Computed values

When the (100) face of BaCu$_8$P$_4$ in P$\bar{1}$, No. 2 (t$_{film}$ = 5.0 Å) is calculated with HSE06, the calculated E$_g$ is 0.00 eV.